DFT results

BiSb3S6 (No. 11)
functional: HSE06+D3
heat of formation: -0.32 eV atom⁻¹

intermetallic Ti2Mn4Al3(10-12) slab (No. 164)
functional: r2SCAN meta-GGA
surface energy σ: 1.90 J m⁻²